First-principles data

monoclinic MoOBr2I2 (space group C2/m, no. 12) was studied in LDA (remark: without LO-TO splitting), where its top zone-centre optical mode equals 581 cm⁻¹. Within HSE06, cubic LiAgZnIn (space group F-43m, no. 216) (remark: without LO-TO splitting) is found to have a top zone-centre optical mode of 303 cm⁻¹. Within r²SCAN, rhombohedral InRhTe2 (space group R-3m, no. 166) (remark: without LO-TO splitting) is found to have a top zone-centre optical mode of 183 cm⁻¹. CuTlSSe (space group I212121) was studied in PBEsol (remark: without LO-TO splitting), where its top zone-centre optical mode equals 294 cm⁻¹. rhombohedral Zr2IrNi3 (space group R-3m, no. 166) was studied in SevenNet-0 (machine-learned potential) (remark: without LO-TO splitting), where its top zone-centre optical mode equals 295 cm⁻¹. tetragonal Zn4RhNi (space group I4/mmm, no. 139) was studied in PBEsol (remark: without LO-TO splitting), where its top zone-centre optical mode equals 308 cm⁻¹. Within PET-MAD-S 1.6 (machine-learned potential), HfV2C2 (space group R-3m) (remark: without LO-TO splitting) is found to have a top zone-centre optical mode of 622 cm⁻¹. Within HSE06, monoclinic Pb6SSe5 (space group C2/m, no. 12) (-0.5% biaxial strain in the (100) plane) (remark: without LO-TO splitting) is found to have a top zone-centre optical mode of 167 cm⁻¹. Within PBEsol, tetragonal Ag2Cu2TiTe4 (space group I-42m, no. 121) (+0.75% biaxial strain in the (001) plane) (remark: without LO-TO splitting) is found to have a top zone-centre optical mode of 272 cm⁻¹. Within PET-OMat-S (machine-learned potential), cubic ordered InAs0.25P0.75 (space group Pm-3m, no. 221) (-2% uniaxial strain along [110]) (remark: without LO-TO splitting) is found to have a top zone-centre optical mode of 229 cm⁻¹. Within EAM (force field), tetragonal Pt5Au (space group P4/mmm, no. 123) (-2.4% biaxial strain in the (001) plane) (remark: without LO-TO splitting) is found to have a top zone-centre optical mode of 147 cm⁻¹. AlB2-type HfB2 (space group P6/mmm) (+2% uniaxial strain along [1-100]) was studied in PBEsol (remark: without LO-TO splitting), where its top zone-centre optical mode equals 807 cm⁻¹.